r2SCANh run on Sr16Ge15TaO48 (Fm-3m) finished: volume = 11 Å³/atom
r2SCAN+rVV10 run on Sc₂NiIn₂Sn₄ (Cmmm) finished: volume = 22 Å³/atom
r2SCAN run on Fe3Zn (Cmmm) finished: volume = 12 Å³/atom
r2SCAN run on double perovskite La₂ZnIrO₆ finished: volume = 13 Å³/atom
r2SCAN run on Gd₄C₂I₅ (Immm) finished: volume = 31 Å³/atom
r2SCAN run on Mn₃Pd₉In₃Al (Pm3̄m) finished: volume = 16 Å³/atom
r2SCAN run on Mo2O3 (R-3c) finished: volume = 10 Å³/atom
r2SCAN run on Li₂FeGaO₄ (Pc) finished: volume = 11 Å³/atom